reaction 3 Cu(s) + Al(CH3)3(g) → Cu3Al(s) + 3/4 C(s) + 9/4 CH4(g) by r2SCAN+rVV10//rev-vdW-DF2 (remark: this method missed its lab check, putting depositions too far uphill) => ΔE_elec of reaction -2.12 eV, Gibbs free energy change at 200 °C for gaseous reactants and products each at 1 bar -2.47 eV, Gibbs free energy change at 300 °C for gaseous reactants and products each at 1 bar -2.55 eV, Gibbs free energy change at 400 °C for gaseous reactants and products each at 1 bar -2.61 eV